Calculated properties

O vacancy near the interface of nitrided SiO2 on 4H-SiC(11-20), 5.3 Å into the amorphous SiO2 from interface 1, at a site bonded to 2 Si by DFT-HSE06 (remark: one site in one model; a metastable level; this method missed its lab check) → transition level above valence band of 4H-SiC (+2/+1) 0.13 eV, transition level below conduction band of 4H-SiC (+2/+1) 3.01 eV, transition level above valence band of amorphous SiO2 (+2/+1) 2.69 eV, transition level below conduction band of amorphous SiO2 (+2/+1) 4.78 eV
interstitial C near the interface of Al2O3 on 4H-SiC(0001), 5.4 Å into the 4H-SiC from interface 2, the C face, (000-1), of 4H-SiC against Al2O3, bonded to 1 C + 2 Si at charge +2, bonded to 4 Si at charge -2 by DFT-r2SCAN (remark: one site in one model; its depth differs with its charge; the same calculation in HSE06 missed its lab check) → transition level above valence band of 4H-SiC (+2/+1) 0.49 eV, transition level above valence band of 4H-SiC (0/-1) 2.24 eV